DFT results

Formula	Symmetry	Case	Method	Remark	Surface energy σ [J/m²]
NaCl-type BaSe	-	(110) surface, 11.6 Å film	PBE	doubtful: it includes the strain energy of another functional's geometry	0.6
Ti2N2O	Cmc21	(110) surface, 20.8 Å film	PBE	doubtful: the cells may differ in a second way, such as a distortion that only some of them made, so their differences needn't come from the stated change	0.3
orthorhombic LaScO3	Pnma	(001) surface, 8.6 Å film	PBE	-	1.1
ordered Cd0.6Zn0.4S	Cm	(010) surface, 7.9 Å film	PET-OMat-S (machine-learned potential)	-	0.3
CsCl-type CsI	Pm-3m	(110) surface, 13.2 Å film	PBE	-	0.1
MgTaNbO6	P-421m	(101) surface, 8.4 Å film	WC	doubtful: it includes the strain energy of another functional's geometry	1.4
rammelsbergite (NiAs2)	-	(001) surface, 8.8 Å film	LDA	doubtful: it includes the strain energy of another functional's geometry	1.4
ordered CdS0.5Se0.5	P3m1	(11-20) surface, 4.3 Å film	PBE	-	0.2
Ta2NbSi6	C222	(001) surface, 13.2 Å film	PBEsol	doubtful: it includes the strain energy of another functional's geometry	2.7
ordered Hf0.5Ti0.5O2	I-4m2	(100) surface, 3.9 Å film	PET-OMAD-S (machine-learned potential)	-	0.7
Nb2CN	P4/mmm	(110) surface, 4.4 Å film	PBE	doubtful: it includes the strain energy of another functional's geometry	1.3
TiGeSi	Fdd2	(100) surface, 4.9 Å film	PBE	-	1.1